According to rev-vdW-DF2, the reaction Mo((CH3)3CN)2Cl2* → Mo(CH3C(CH2)(CH3)N)((CH3)3CN)Cl2* + H* on Mo(110) precovered with 2.3 (CH3)3CN per nm² (supercell area of 1.75 nm²) has a C-H separation at the saddle point for the dissociating bond of 1.56 Å, a magnitude of the imaginary frequency at the transition state in the rigid-slab approximation of 924 cm-1, a Bader charge on the adsorbate in the transition state (net) of -2.16 e and a ΔZPE‡ (forward) of -0.19 eV.
According to rev-vdW-DF2, the reaction Ru(C6H6)(chd)* → Ru(cyclo[CH2CHCHCHCHCH])(C6H6)* + H* on Ru(0001) precovered with 7.5 CO per nm² (1.59 nm² cell, chd: 1,3-cyclohexadiene) has a C-H separation at the saddle point for the dissociating bond of 1.44 Å, a magnitude of the imaginary frequency at the transition state in the rigid-slab approximation of 678 cm-1, a Bader charge on the adsorbate in the transition state (net) of 0.72 e and a ΔZPE‡ (forward) of -0.12 eV.
At the rev-vdW-DF2 level, CH3C(CH2)N* → CH3C(CH)N* + H* on Al/Cu-terminated θ-CuAl2(101) (remark: the surface itself rearranges) shows a C-H separation at the saddle point for the dissociating bond of 1.51 Å, a magnitude of the imaginary frequency at the transition state in the rigid-slab approximation of 1094 cm-1, a Bader charge on the adsorbate in the transition state (net) of -2.55 e and a ΔZPE‡ (forward) of -0.16 eV.
According to rev-vdW-DF2, the reaction Rh(MeCp)(chd)* + O* → Rh(cyclo[C(CH2)CHCHCHCH])(chd)* + OH* on Rh(100) (chd: 1,3-cyclohexadiene) has a C-H separation at the saddle point for the dissociating bond of 1.40 Å, a H–O distance in the transition state, forming bond of 1.42 Å, a magnitude of the imaginary frequency at the transition state in the rigid-slab approximation of 1365 cm-1, a Bader charge on the adsorbate in the transition state (net) of -0.52 e and a ΔZPE‡ (forward) of -0.11 eV.
At the rev-vdW-DF2 level, the reaction Pt(CH3)3(Cp)* → Pt(CH2)(CH3)2(Cp)* + H* on Si-terminated PtSi(011) (axes b < a < c) precovered with 17.7 Pt per nm² (supercell area of 1.58 nm²) (remark: the barrier may be far too high, as the path may not begin at the reactant's lowest pose) shows a C-H separation at the saddle point for the dissociating bond of 1.40 Å, a magnitude of the imaginary frequency at the transition state in the rigid-slab approximation of 646 cm-1, a Bader charge on the adsorbate in the transition state (net) of 0.24 e and a ΔZPE‡ (forward) of -0.17 eV.
At the rev-vdW-DF2 level, the reaction IrCp(CO)2* + O* → Ir(cyclo[CCHCHCHCH])(CO)2* + OH* on Ir(111) precovered with 5.0 O per nm² (supercell area of 1.61 nm²) shows a C-H separation at the saddle point for the dissociating bond of 1.31 Å, a H–O distance in the transition state, forming bond of 1.30 Å, a magnitude of the imaginary frequency at the transition state in the rigid-slab approximation of 1258 cm-1, a Bader charge on the adsorbate in the transition state (net) of -0.58 e and a ΔZPE‡ (forward) of -0.14 eV.
At the rev-vdW-DF2 level, the reaction CH3OH* → CH2OH* + H* on Si-terminated HfSi(210) (axes b < c < a) shows a C-H separation at the saddle point for the dissociating bond of 1.67 Å, a magnitude of the imaginary frequency at the transition state in the rigid-slab approximation of 957 cm-1, a Bader charge on the adsorbate in the transition state (net) of -0.51 e and a ΔZPE‡ (forward) of -0.19 eV.
According to rev-vdW-DF2, the reaction Sc(Me-amd)Cp2* → Sc(cyclo[CCHCHCHCH])(Me-amd)(Cp)* + H* on Sc/Si-terminated ScSi(010) (axes c < a < b) (Me-amd: N,N'-dimethylacetamidinate) has a C-H separation at the saddle point for the dissociating bond of 1.67 Å, a magnitude of the imaginary frequency at the transition state in the rigid-slab approximation of 1003 cm-1, a Bader charge on the adsorbate in the transition state (net) of -1.61 e and a ΔZPE‡ (forward) of -0.18 eV.
At the rev-vdW-DF2 level, CH3N(CH2)CH2CH2N(ads) → CH2N(CH2)CH2CH2N(ads) + H(ads) on CoSi2(110) with mixed Co/Si termination shows a C-H separation at the saddle point for the dissociating bond of 1.55 Å, a magnitude of the imaginary frequency at the transition state in the rigid-slab approximation of 962 cm-1, a Bader charge on the adsorbate in the transition state (net) of -2.40 e and a ΔZPE‡ (forward) of -0.17 eV.
According to rev-vdW-DF2, the reaction Rh(CH2CHCH2)(CO)2* → Rh(CH2CCH2)(CO)2* + H* on Si-terminated MnP-type RhSi(011) (axes b < a < c) precovered with 7.6 CH3 per nm² (supercell area of 1.58 nm²) (remark: the barrier may be far too high, as the path may not begin at the reactant's lowest pose; the layer rearranges into a higher form than its reference, and a lower one may exist; the search may have missed a lower arrangement of the layer; the barrier may be too low, as DFT didn't follow the whole path) has a C-H separation at the saddle point for the dissociating bond of 1.43 Å, a magnitude of the imaginary frequency at the transition state in the rigid-slab approximation of 834 cm-1, a Bader charge on the adsorbate in the transition state (net) of -1.08 e and a ΔZPE‡ (forward) of -0.21 eV.
At the rev-vdW-DF2 level, CH3CH(CH3)NCHCH(ads) → CH3C(CH3)NCHCH(ads) + H(ads) on Al-terminated NiAl(100) shows a C-H separation at the saddle point for the dissociating bond of 1.54 Å, a magnitude of the imaginary frequency at the transition state in the rigid-slab approximation of 664 cm-1, a Bader charge on the adsorbate in the transition state (net) of -2.81 e and a ΔZPE‡ (forward) of -0.21 eV.
According to rev-vdW-DF2, the reaction Co(iPr-amd)2* → Co(CH3CH(CH3)NC(CH3)NC(CH3)CH3)(iPr-amd)* + H* on Co/Si-terminated CoSi(100) precovered with 2.6 CH3 per nm² (1.56 nm² cell, iPr-amd: N,N'-diisopropylacetamidinate) (remark: the barrier may be far too high, as the path may not begin at the reactant's lowest pose) has a C-H separation at the saddle point for the dissociating bond of 1.79 Å, a magnitude of the imaginary frequency at the transition state in the rigid-slab approximation of 205 cm-1, a Bader charge on the adsorbate in the transition state (net) of -0.81 e and a ΔZPE‡ (forward) of -0.20 eV.
At the rev-vdW-DF2 level, the reaction Ni(iPr-dad)2* → Ni(CH3CH(CH3)NCHCHNC(CH3)CH3)(iPr-dad)* + H* on Ni/Si-terminated NiSi(111) precovered with 0.6 iPr-dad per nm² (1.54 nm² cell, iPr-dad: 1,4-diisopropyl-1,4-diazabutadiene) shows a C-H separation at the saddle point for the dissociating bond of 1.71 Å, a magnitude of the imaginary frequency at the transition state in the rigid-slab approximation of 418 cm-1, a Bader charge on the adsorbate in the transition state (net) of -0.65 e and a ΔZPE‡ (forward) of -0.18 eV.
At the rev-vdW-DF2 level, the reaction Ru(C6H6)(chd)* → Ru(cyclo[CH2CHCHCHCHCH])(C6H6)* + H* on Al-terminated RuAl(100) precovered with 4.3 C2H5 per nm² (1.61 nm² cell, chd: 1,3-cyclohexadiene) shows a C-H separation at the saddle point for the dissociating bond of 2.00 Å, a magnitude of the imaginary frequency at the transition state in the rigid-slab approximation of 272 cm-1, a Bader charge on the adsorbate in the transition state (net) of -0.08 e and a ΔZPE‡ (forward) of -0.13 eV.
According to rev-vdW-DF2, the reaction CHCHCHC* + O* → CCHCHC* + OH* on Pt(111) has a C-H separation at the saddle point for the dissociating bond of 1.38 Å, a H–O distance in the transition state, forming bond of 1.33 Å, a magnitude of the imaginary frequency at the transition state in the rigid-slab approximation of 1648 cm-1, a Bader charge on the adsorbate in the transition state (net) of -0.83 e and a ΔZPE‡ (forward) of -0.17 eV.
According to rev-vdW-DF2, the elementary step Ni(CH2CHCH2)2(ads) → Ni(CH2CHCH2)(CH2CHCH)(ads) + H(ads) on Ni-terminated δ-Ni2Si(100) (cell axes b < a < c) at Ni precoverage of 22.9 nm⁻² (supercell area of 1.05 nm²) (remark: the program warned about an electronic state) has a C-H separation at the saddle point for the dissociating bond of 1.79 Å, a magnitude of the imaginary frequency at the transition state in the rigid-slab approximation of 585 cm-1, a Bader charge on the adsorbate in the transition state (net) of -0.65 e and a ΔZPE‡ (forward) of -0.18 eV.
According to rev-vdW-DF2, the reaction cyclo[CH2CH2CHCHCH]* → CpH* + H* on Al-terminated D023-ZrAl3(110) has a C-H separation at the saddle point for the dissociating bond of 1.65 Å, a magnitude of the imaginary frequency at the transition state in the rigid-slab approximation of 821 cm-1, a Bader charge on the adsorbate in the transition state (net) of -0.94 e and a ΔZPE‡ (forward) of -0.19 eV.
According to rev-vdW-DF2, the reaction Ti(CH3CH(CH3)O)4* → Ti(CH3CH(CH3)O)3(CH3C(CH3)O)* + H* on Si-terminated C54-TiSi2(111) precovered with 7.7 Cl per nm² (supercell area of 1.82 nm²) (remark: the surface itself rearranges; the layer rearranges into a higher form than its reference, and a lower one may exist; may include a further rebuilding of the surface) has a C-H separation at the saddle point for the dissociating bond of 1.84 Å, a magnitude of the imaginary frequency at the transition state in the rigid-slab approximation of 470 cm-1, a Bader charge on the adsorbate in the transition state (net) of -0.50 e and a ΔZPE‡ (forward) of -0.14 eV.